{"formula": "FeCoGa", "sg": "I4mm", "xc": "HSE12s", "calculated bandgap [eV]": 0.00}